r2SCAN+U run on CuMg₅O₆ in C2 finished: density ρ = 4.16 g cm⁻³, decomposition energy ΔEd (compound minus competing phases) = 17 meV per atom